orthorhombic In₂O₃ (space group Cmc2₁, no. 36), ε_biax = +3% in the (001) plane
functional: r2SCAN+rVV10
electron effective mass: 0.28 m₀
lab value: unstrained In2O3 (cubic, Ia-3): electron mass = 0.3 m_e

monoclinic RbKAgAs (space group P2₁/m, no. 11)
functional: hybrid DFT (HSE06)
electron effective mass: 0.28 m₀

rhombohedral KNaBeGeCl₆ (space group R3, no. 146)
functional: DFT-PBEsol
electron effective mass: 1.16 m₀

cubic perovskite TlMnCl₃ (space group Pm3̄m, no. 221)
functional: EV93
remark: doubtful
electron effective mass: 2.55 m₀

triclinic ordered Sn₁.₅Ge₁.₅Cl₈ (space group P1, no. 1), [100] axis strained uniaxially by +1.5%
functional: rVV10
remark: doubtful
electron effective mass: 3.15 m₀

monoclinic Y2O3 (space group C2/m), at 5 GPa
functional: DFT (LDA)
electron effective mass: 1.09 m₀

Ga2Te5 (space group I4/m), +3% uniaxial strain along [100]
functional: DFT (r2SCAN)
remark: doubtful
electron effective mass: 0.21 m₀

rutile SnO2 (space group P42/mnm), +3% biaxial strain in the (100) plane
functional: DFT-PBEsol
electron effective mass: 0.16 m₀
lab value: unstrained SnO2 (P42/mnm): electron mass = 0.3 m_e (density-of-states)